Computed values

Calculations on W3B2 (P4/mbm, #127) with PBEsol yield a K0 of 350 GPa. With HSE12s, we obtain for Ti2N (P-3m1, #164) (remark: doubtful: the cell is unstable against strain in DFT) a K0 of 210 GPa. Calculations on RuAl5 (P-62m, #189) with PBEsol yield a K0 of 129 GPa. With MACE-MPA-0 (machine-learned potential), we obtain for CoHgC4N4Se3S (P1, #1) a K0 of 9 GPa. Calculations on B5N4As (I-4) with GFN1-xTB (tight binding) yield a K0 of 297 GPa. Calculations on Sc2HfSe4 (Cmmm, #65) with SevenNet-0 (machine-learned potential) yield a K0 of 57 GPa. With vdW-DF2, we obtain for Sr5CaSn2O2 (I4/mmm, #139) a K0 of 44 GPa. With PBEsol, we obtain for Pd2AlGaTe8 (P-1, #2) a K0 of 63 GPa. With rVV10, we obtain for Tl4O4Cl2IBr (Fmm2) a K0 of 32 GPa. With optB88-vdW, we obtain for SrLiBi (P63/mmc, #194) a K0 of 32 GPa. With HSE06, we obtain for CoIr7 (Fm-3m) a K0 of 351 GPa. With PET-MAD-S 1.6 (machine-learned potential), we obtain for Ca3CuAg2 (P4/mmm, #123) a K0 of 43 GPa. Calculations on ZrAlC2 (P4/mmm) with LDA yield a K0 of 208 GPa. With MACE-MPA-0 (machine-learned potential), we obtain for NaCu3O2 (P2, #3) a K0 of 62 GPa. With PBEsol, we obtain for Hg3MgZn3Se7 (P1) a K0 of 56 GPa. With LDA, we obtain for B2 RuAl (Pm-3m, #221) a K0 of 233 GPa. When it is measured, the bulk modulus is 208 GPa. Calculations on Ta2Nb2CN (P3m1) with HSE06 yield a K0 of 272 GPa. With PET-MAD-S 1.6+D3(BJ) (machine-learned potential), we obtain for HfS2Br2 (P-1, #2) a K0 of 22 GPa. With PET-MAD-S 1.6 (machine-learned potential), we obtain for Zr2NbAu (P4/mmm, #123) a K0 of 111 GPa. With PBEsol, we obtain for Pd2PtTe6 (R-3, #148) a K0 of 69 GPa. With rVV10, we obtain for Sc2H2FBr3 (P3m1, #156) a K0 of 39 GPa. Calculations on Pb2CdO2I2 (C2/m) with rVV10 yield a K0 of 34 GPa. Calculations on InGa2BAs3P (Cm, #8) with PBEsol yield a K0 of 76 GPa. Calculations on SrPdPt2O6 (Cmmm, #65) with PBEsol yield a K0 of 193 GPa.